r²SCAN run on trigonal Li7Mg2 in P-31m finished: r2SCAN square-wire resistivity ρ (w = 8 nm, T = 300 K, any SOC correction included) = 25.1 μΩ-cm, τ_Drude (300 K, r2SCAN, SOC-corrected where applicable) = 12.5 fs, phonon-limited resistivity at 77 K from the Ziman formula (r2SCAN, including any spin-orbit correction) = 1.52 μΩ-cm, plasma frequency ωp (r²SCAN, with any spin-orbit correction) = 5.77 eV, r2SCAN phonon-limited temperature coefficient of resistivity α at 300 K with any correction for spin-orbit coupling = 0.379 % per K, resistivity anisotropy ρ_max/ρ_min (r2SCAN, with any spin-orbit correction) = 1.04
HSE06 run on trigonal NaSnSbTe3 in P3m1 finished: net spin moment = 0.00 Bohr magnetons per atom
harmonic phonons (r2SCAN+rVV10, with PBEsol+U's Born charges) run on rhombohedral Bi6NpO12 in R-3 finished: lowest zone-centre optical mode frequency calculated with r2SCAN (negative if imaginary) = 60 cm⁻¹, r2SCAN frequency of the highest-lying Γ phonon before the LO-TO correction = 711 cm⁻¹, DFT (r2SCAN) frequency of the lowest-lying period-doubling lattice mode (imaginary taken as negative) = 37 cm⁻¹, r2SCAN most negative phonon frequency (0 if no imaginary modes) = 0 cm⁻¹, highest frequency in the r²SCAN phonon dispersion = 717 cm⁻¹, r²SCAN mean phonon frequency = 257 cm⁻¹
r²SCAN run on tetragonal Zr4FeCo in I422 finished: photon-energy span of the hyperbolic band = 0.00 eV, C* = 5, L* = 82, colour coordinate a* = -1, CIE b* = 5, lowest plasma energy ħω_p over all polarisations = 2.45 eV
r²SCAN run on rhombohedral YScO2 in R-3m finished: E_f = -3.16 eV per atom
r2SCAN+rVV10 run on orthorhombic Cu2ZnSiSe4 finished: E_f = -0.48 eV per atom
r2SCAN, intrinsic part, bands filled at 300 K run on trigonal ScHf2C3 in P-3m1 finished: r2SCAN spin Hall conductivity with spin polarization parallel to the spin current = 16 ħ/e S/cm, intrinsic spin Hall conductivity calculated with r²SCAN = -179 ħ/e S/cm
r²SCAN run on monoclinic LaYO2(O2) in P21/m, (11-1) surface finished: valence band maximum below the vacuum level = 5.25 eV
r2SCAN+rVV10 run on CuSc2Se4 in Fd-3m, (311) surface finished: surface formation energy = 0.74 J/m2
r²SCAN run on monoclinic Cs2HfTe3 (110) in C2/c finished: surface formation energy = 0.19 J/m2
r²SCAN run on BaNb2O6 in C2221 finished: κL along a at 300 K (BTE, r2SCAN) = 2.25 W/m-K, r2SCAN lattice thermal conductivity κL in the b direction at 300 K from the phonon Boltzmann equation = 1.82 W/m-K, r2SCAN BTE lattice thermal conductivity along c at 300 K = 1.77 W/m-K, MFP below which phonons contribute 50% of κ_lat at 300 K (r²SCAN, BTE) = 13.0 nm, κL (avg., isotopically pure, 300 K, r2SCAN-BTE) = 1.95 W/m-K, four-phonon scattering rate of heat-carrying phonons normalized to their total rate at 300 K (Boltzmann equation, r2SCAN functional) = 11.2 %
HSEsol run on MgHgTe2 in I-42d finished: calculated band gap = 1.58 eV
rev-vdW-DF2 run on tetragonal LuOBr in P4/nmm finished: ρ_calc = 7.60 g cm⁻³, formation energy with respect to competing phases = 21 meV atom⁻¹
r2SCAN+rVV10 run on TiSnO4 in Cmmm, (010) surface finished: surface formation energy = 1.25 J/m2
HSE06 with independent particles run on pyroxene-type BiGaO3 finished: Abbe number νd calculated with HSE06 bands = 24.4, HSE06 high-frequency dielectric constant in the independent-particle approximation = 4.35, α at 193 nm based on the HSE06 electronic structure = 66.48 per μm
r2SCAN+rVV10 run on tetragonal Ca2Co4Ge3P in P4mm finished: E_f = -0.53 eV per atom
r²SCAN run on Ba2Zn2Sb2O in P63/mmc, (11-20) surface finished: surface formation energy = 0.65 J/m2
r²SCAN run on orthorhombic ThCo2Al10 in Cmcm finished: photon-energy span of the hyperbolic band = 0.00 eV, C* = 1, L* = 82, colour coordinate a* = 0.00, CIE b* = 1, lowest plasma energy ħω_p over all polarisations = 2.81 eV
r²SCAN run on tetragonal Y2SnSe in I41/amd finished: average volume per atom = 27.3 Å3/atom
HSE06 run on monoclinic LiScGe2O6 in P21/c finished: calculated smallest direct gap = 5.70 eV
r²SCAN run on Cs4RuO5 in C2, (11-1) surface finished: surface formation energy = 0.22 J/m2
phonons alone in PBEsol, with the spins held in order, at 300 K run on orthorhombic Fe3B in Cmcm finished: electron MFP for e-ph scattering ℓe-ph(300 K) = 3.6 nm, intrinsic (phonon-limited) resistivity ρ at 300 K = 45.98 μΩ-cm
r2SCAN+rVV10 run on orthorhombic Hf2CuGe4 (061) in Cmcm finished: surface formation energy = 1.61 J/m2
r2SCANh run on Ti2VO4 in C2/c finished: calculated smallest direct gap = 1.29 eV, ρ_calc = 4.52 g cm⁻³, formation energy with respect to competing phases = 44 meV atom⁻¹
PBEsol run on La3InC in Pm-3m finished: shear modulus G = 36 GPa, E-modulus = 90 GPa
r²SCAN run on monoclinic Ga5As3Te3 in Cm finished: net spin moment = 0.00 Bohr magnetons per atom
r2SCAN+rVV10 run on trigonal BiIn2Te3 in P-3m1 finished: mean imaginary relative permittivity ε″ due to interband transitions in the 800–2500 nm range = 33.0, mean absorption cross section per unit volume of a small sphere in water at wavelengths from 700 to 1350 nm = 3.4 μm² per μm³, mean absorption cross section per unit volume of a small sphere in water at wavelengths from 400 to 700 nm = 11.0 μm² per μm³
r2SCAN with the gap of HSE06, with independent particles run on CdI2-type SiS2 finished: highest principal refractive index n_max (1310 nm) = 2.72
r²SCAN run on orthorhombic Ca5Ga2As6 in Pbam finished: net spin moment = 0.00 Bohr magnetons per atom
r²SCAN run on orthorhombic La2Pd4Cu3 in Cmce finished: r2SCAN square-wire resistivity ρ (w = 8 nm, T = 300 K, any SOC correction included) = 63.0 μΩ-cm, τ_Drude (300 K, r2SCAN, SOC-corrected where applicable) = 14.0 fs, phonon-limited resistivity at 77 K from the Ziman formula (r2SCAN, including any spin-orbit correction) = 8.03 μΩ-cm, plasma frequency ωp (r²SCAN, with any spin-orbit correction) = 3.00 eV, phonon-limited (1/ρ)(dρ/dT) at T = 300 K = 0.345 % per K, resistivity anisotropy ρ_max/ρ_min (r2SCAN, with any spin-orbit correction) = 1.02
r2SCAN, for the best-conducting or the mean polarisation run on monoclinic SrYPd in P21/c (remark: above a zero of ε1 at 6.64 eV that is too damped to count) finished: lowest plasmon energy for the most conductive or the average polarisation = 9.72 eV
Boltzmann equation in the hybrid HSE06 run on monoclinic PbGd2Se4 in P2/m finished: wave-like tunneling fraction of κL at 300 K from the Boltzmann transport equation with HSE06 = 11.21 %, mean relative phonon linewidth at 300 K (BTE, HSE06) = 3.15 %